DFT results

Formula  Space group  System  Theory  Remark  Result
Ir  Fm-3m  free-standing 1.11 nm thick (111) film, 5 atomic layers  RPBE on rescaled r²SCAN geometries  -  density of states at the Fermi level 1.18 states/(eV atom)
NiSi₂  Fm3̄m, #225  suspended (111)-oriented film, 0.62 nm in thickness,, slab of 6 atomic layers cleaved to leave Si 0.78 Å above the underlying Ni plane on each face, upper face carrying an ordered array of 8 Cl adatoms per nm²  r²SCAN  -  density of states at the Fermi level (per atom of the conductor) 0.528 states/(eV atom)
AlIr  Pm3̄m, #221  randomly located hydrogen interstitial defects (H_i), 2.8 defects per 100 lattice sites  LDA on PBEsol geometries  -  density of states at the Fermi level 0.28 states/(eV atom)
MoSi₂  I4/mmm, #139  suspended (110)-oriented film, 0.68 nm in thickness,, 3 layers of atoms, upper face decorated with ordered chlorine adatoms at an areal density of 5.6 nm⁻²  RPBE on rescaled r²SCAN geometries  -  density of states at the Fermi level (per atom of the conductor) 0.802 states/(eV atom)
AlNi  Pm3̄m, #221  suspended (110)-oriented film, 3.04 nm in thickness,, 15 layers of atoms, upper face decorated with ordered nitrogen adatoms at an areal density of 8.6 nm⁻²  PBEsol on rescaled r²SCAN geometries  -  density of states at the Fermi level (per atom of the conductor) 0.410 states/(eV atom)
CoSi  P213  free-standing 1.31 nm thick (100) film, 24 atomic layers, both faces Co/Si-terminated and cut 0.87 Å above the next Co/Si layer  PBEsol on rescaled r²SCAN geometries  functionals differ widely on its moments  density of states at the Fermi level 0.529 states/(eV atom)
Ti  P6₃/mmc, #194  aluminum atoms randomly occupying titanium lattice sites, 12.0 defects per 100 lattice sites  r²SCAN on PBEsol geometries  -  density of states at the Fermi level 0.83 states/(eV atom)
CoSi₂  Fm3̄m, #225  suspended (110)-oriented film, 0.75 nm in thickness,, 4 layers of atoms, upper face decorated with ordered hydrogen adatoms at an areal density of 5 nm⁻²  PBEsol on rescaled r²SCAN geometries  -  density of states at the Fermi level (per atom of the conductor) 0.564 states/(eV atom)